Computed values

## InKMo2O8 [P-3m1, no. 164]
rev-vdW-DF2+U results
remark: doubtful
hole effective mass (harmonic mean over directions): 2.966 m_e